Computed values

crystal & space group & system & theory & remark & mean electron mass [m_e] \\
\hline
K$_{2}$LiP (potassium lithium phosphide) & Cmcm, #63 & - & LDA & - & 0.20 \\
ordered In$_{0.5}$Al$_{1.5}$O$_{3}$ & R3, #146 & - & PBE+D3(BJ) & - & 0.35 \\
Y$_{3}$TlZnAs$_{2}$P$_{2}$ & Cmm2, #35 & - & rev-vdW-DF2 & - & 0.72 \\
TlGaSeTe & P3m1 & sheet, 2 layers & LDA & - & 0.10 \\
ordered AlP$_{0.4}$As$_{0.6}$ & R3m, #160 & - & r2SCAN & - & 0.33 \\
Hf3Si3N8 & R3 & - & PBEsol & - & 0.97 \\
NaAgRe$_{2}$O$_{8}$ (sodium silver rhenium oxide) & I$\bar{4}$, #82 & - & PBEsol & - & 1.38 \\
MgSn$_{3}$O$_{4}$ (magnesium tin oxide) & I4mm, #107 & free-standing 2D crystal, 1L & PBEsol+D3 & doubtful & 1.29 \\
MgCdSnGeO6 & R3 & - & r2SCAN & - & 0.26 \\
In5GaSe5S & Cm & - & LDA & doubtful: the gap is so narrow that the bands may be inverted & 0.06 \\
GeSeS & Cc, #9 & - & PBE & - & 0.37 \\
ordered Ta$_{0.5}$Nb$_{0.5}$VO$_{5}$ & Amm2, #38 & - & PBE & doubtful & 1.19 \\
ordered Al$_{0.5}$Ga$_{0.5}$BN$_{2}$ & Amm2, #38 & - & WC & - & 0.48 \\
PbGeTi2O6 & I4mm & - & LDA & doubtful: it relaxed to a cell whose proportions differ from the given one's by over 8% & 0.97 \\
ordered Zn$_{0.8}$Cd$_{0.2}$S$_{0.6}$Se$_{0.4}$ & Cm, #8 & - & revPBE+D3(BJ) & - & 0.13 \\
ScAl$_{4}$InN$_{6}$ (scandium aluminum indium nitride) & C2/m, #12 & - & SCAN & - & 0.60 \\
AlGaP2 & Cm & - & r²SCAN+D3(BJ) & doubtful & 0.36 \\
SnPbGeSiO$_{8}$ & P2, #3 & - & LAK & - & 0.22 \\
SnSi$_{5}$ (tin silicide) & P2$_{1}$/m, #11 & - & mBJ & - & 0.30 \\
Sb$_{4}$SeS$_{3}$I$_{4}$ & Pm, #6 & - & PBEsol & - & 0.40 \\
HfSiC$_{2}$ & P3m1, #156 & - & PW91 & - & 0.35 \\
indium monotelluride & P6$_{3}$/mmc, #194 & free-standing 2D crystal, 3 ML & PBE+D3 & doubtful & 0.12 \\
InGaAlN$_{3}$ (indium gallium aluminum nitride) & P2$_{1}$, #4 & - & PBE+D3 & - & 0.20 \\
ordered W$_{0.5}$Mo$_{0.5}$Te$_{2}$ & Cm, #8 & free-standing 2D crystal, 1L & rev-vdW-DF2 & - & 0.45 \\
ordered MgHf$_{0.5}$Ti$_{0.5}$O$_{3}$ & R3m, #160 & - & PBE & - & 0.42 \\
SnPtS4 & P2/m & - & GLLB-SC & doubtful & 0.48 \\
Rb2SnBrCl5 & I4mm & - & PBEsol & - & 0.44 \\
ordered Al$_{0.4}$In$_{0.4}$Ga$_{0.2}$P & Pm, #6 & - & PBE & - & 0.14 \\
BiSbAsPO$_{10}$ & P1, #1 & - & BLYP & - & 0.85 \\
Bi$_{4}$SeS$_{3}$I$_{4}$ & Pm, #6 & - & GLLB-SC & - & 0.42 \\
BaCd$_{2}$CTe & P3m1, #156 & - & r2SCAN & doubtful: the gap is so narrow that the bands may be inverted & 0.06 \\
In$_{2}$GaSe$_{2}$S & Cm, #8 & - & PBE+D3 & - & 0.09 \\